GeBiGaSe$_4$, two-dimensional (2D) nanosheet
functional: PBE
electron affinity: 4.74 eV

ZrSSe, sheet, +1% biaxial strain in its plane
functional: HSE06
remark: doubtful
electron affinity: 4.92 eV

SnMgO2, sheet
functional: PBEsol
electron affinity: 2.97 eV

MnPS$_3$, two-dimensional (2D) nanosheet, using the MnPSe$_3$ cell parameters
functional: LDA
electron affinity: 5.39 eV

WMoSe4, sheet, +4.5% biaxial strain in its plane
functional: PBE
electron affinity: 4.21 eV

Sn2GeS6, sheet, on the lattice of Sn2GeSe6
functional: PBE
electron affinity: 5.62 eV

BiSb$_3$Se$_2$Te$_4$, two-dimensional (2D) nanosheet
functional: HSE06@PBE
electron affinity: 4.13 eV

molybdenum sulfide MoS$_2$, two-dimensional (2D) nanosheet, isotropic in-plane strain of +4.5%
functional: PBE
electron affinity: 4.95 eV